Simulation summary

We ran r2SCAN+rVV10 on a surface O atom (bonded to 2 Ti; level with the surface's top heavy atom; one of 6 alike) of bare rutile TiO2(110) and found that its internuclear distance of the oxygen-titanium bond is 1.82 angstrom.

We ran r2SCAN+rVV10 on a W atom (bonded to 6 C) of intact adsorbed W(CO)6 on clean Si(100)-p(2×2) surface with asymmetric dimers (coverage 0.85 per nm²) (remark: at best metastable, as a reacted form is lower) and found that its shortest W–C bond length is 1.95 angstrom, its length of the longest tungsten–carbon bond is 2.15 angstrom and its Δz above the uppermost heavy atom of the adsorbate-free surface is 3.0 angstrom.

When the reaction O-H* + hexyne → O-(hexyne·H)* (hexyne = 3-hexyne) on amorphous SiO2 with 4.1 OH/nm² (1.45 nm² cell) is calculated with HSE06-D3(BJ)//r2SCAN+rVV10 (remark: not checked against measurements; one patch of a glass that a learned potential made; the slab has a lower form), the ΔE_rxn (separated reactants → adsorbed products, surface annealed) is -1.60 eV.

When gaseous PdO2 (name: palladium dioxide) is calculated with PBE0-D3(BJ)//ωB97X-D3(BJ) (remark: not checked against measurements; a ground state's spin is unsure; not a one-electron transition, so may not be a spectrum's first strong band), the vertical electron affinity EA_v is 2.89 eV.

We ran ωB97M-V//ωB97X-D3(BJ) on the gas-phase dissociation Ir(PF3)4⁻ → Ir(PF3)3 + PF3⁻ (remark: not checked against measurements) and found that its ΔE_diss(0 K) is 6.11 eV.

When H2O adsorbed on bare GaAs(110) (coverage 0.74 per nm², intact) is calculated with RPA@PBEsol//r2SCAN+rVV10 (remark: this method missed its lab check), the adsorbate binding energy Eb (more negative = stronger binding) is -0.77 eV.

When the reaction La-O + HF → La-F + H-O of one molecule with one La-O bond in amorphous La2O3 (at one 2.46 Å bond picked as typical, with the attacked La bonded to 7 O, and the leaving O to 4 La at angles of 104°, 106° and 135° to the bond) is calculated with PBE0-D3(BJ) on r2SCAN+rVV10 geometries (remark: a learned potential made the glass; the molecule falls apart with no barrier), the calculated HOMO–LUMO gap of the product cell at Γ is 5.65 eV.

When the gas-phase dissociation TiCpCl⁺ → TiCp⁺ + Cl is calculated with ωB97M-V//ωB97X-D3(BJ) (remark: not checked against measurements), the ΔE_diss(0 K) is 4.15 eV.

We ran r2SCAN ΔSCF on r2SCAN+rVV10 geometries on a Zr atom (bonded to 4 F) of gaseous zirconium tetrafluoride (ZrF4) (isolated molecule) (remark: its lab check passed, but lacked some of these elements; less sure for a transition metal in a compound) and found that its XPS chemical shift of Zr 3d5/2 vs. Zr bonded to 4 Cl in ZrCl4(g) is 1.30 eV, its initial-state contribution to the Zr 3d5/2 core-level shift relative to Zr bonded to 4 Cl in gas-phase ZrCl4 is -0.27 eV and its Zr 3d5/2 BE shift due to final-state effects, referenced to Zr with 4 bonded Cl neighbors in ZrCl4 vapor is 1.57 eV.

We ran DLPNO-CCSD(T)/CBS//B3LYP-D4 plus ωB97M-V/SMD solvation on the reaction of Si(OH)3(OSiF2(OH)) with HF in water to yield SiF3(OH) and Si(OH)4 (undissociated molecules at 1 mol/L in pure water, no explicit solvent) (remark: checked against only a few measurements; the continuum hydrates HF too weakly) and found that its Gibbs free energy change for the reaction at 25 °C is -22.6 kJ mol⁻¹.

We ran r2SCAN on cubic Ge (space group Fd-3m) (under a constant hydrostatic pressure of 4 GPa, in tension along [100], other stresses relaxed, stress and strain counted from the hydrostatic state) and found that its lowest normal-mode frequency of a small supercell at tensile strain ε = 22.5% (centre-of-mass translations omitted, negative for an unstable mode) is 1.64 THz.

We ran r2SCAN on the 10 non-hydroxyl O atoms (those within 4 Å of the defect) at interstitial H (charge -1; as a hydroxyl; nearest metals Zn at 2.4 Å, Zn at 2.4 Å, Ga at 2.5 Å, Zn at 2.6 Å and Ga at 2.8 Å) in amorphous In-Ga-Zn oxide (In:Ga:Zn = 4:2:3) (remark: not checked against measurements; a learned potential made the glass; it may ionize in a larger cell; metals trap two of the electrons, and in HSE06 such forms are almost never as stable as charge +1; without the cell's charged background, about 0.2 eV higher per unit of positive charge) and found that its site-averaged initial-state O 1s CLBE shift relative to the same sites without the defect is -0.19 eV.

We ran RPBE//r2SCAN+rVV10 on the etch step *PtF3 + *F → PtF4(g) (the Pt is an adatom, and takes F from the terrace) on Pt(111) whose terrace holds 3.7 F atoms per nm² (1.07 nm² cell) (remark: not checked against measurements; its electronic state is in doubt) and found that its activation energy Ea is 0.63 eV and its barrier for the reverse step, starting from the adsorbed products is 0.63 eV.

We ran harmonic transition-state theory on optB88-vdW//rev-vdW-DF2 on Br loss from adsorbed MoO2(NH3)Br2 to give MoO2(NH3)Br* and Br* on β-Mo2N(001) with Mo/N termination (remark: the same calculation in rev-vdW-DF2 missed its lab check on barriers; further bonds break past the saddle) and found that its base-10 logarithm of the forward reaction rate constant in s⁻¹ at 200 °C is 8.3, its base-10 logarithm of the forward reaction rate constant in s⁻¹ at 300 °C is 9.2, its base-10 logarithm of the forward reaction rate constant in s⁻¹ at 400 °C is 9.8 and its common logarithm of the rate constant of the back reaction in s⁻¹ per site, at 300 °C and unit coverages is 8.4.

We ran PBEsol ΔSCF on HSE06 geometries on a Si atom (bonded to 1 O at 1.64 Å and 3 Si at 2.36 to 2.40 Å; 2.3 Å into the Si from the interface) in a stack of SiO2-covered Si(001) (model #2) (remark: atoms' shifts narrowly missed their lab check; one small model of the interface; the frozen core made Si's shifts 12% too large in test molecules) and found that its Si 2p BE shift (reference: mean Si⁰ peak position inside the Si layer) is 0.78 eV, its initial-state Si 2p CLS (vs. Si interior average) is 0.50 eV and its core-hole screening contribution to the Si 2p shift with respect to the average line inside the elemental silicon is 0.28 eV.

We ran HSE06 on r2SCAN geometries on a Zn atom (bonded to 4 O; 3.87 Å from the defect) at an O vacancy holding two H (charge 0; as two H on metals; the missing O was bonded to 1 Ga and 3 Zn; nearest metals Ga at 1.9 Å, Zn at 2.0 Å, Zn at 2.0 Å, Zn at 2.3 Å and Ga at 3.4 Å) in amorphous In-Ga-Zn oxide (In:Ga:Zn = 1:3:6) (remark: such values missed their lab check; a learned potential made the glass) and found that its zinc-67 quadrupolar coupling C_Q is 19.9 MHz.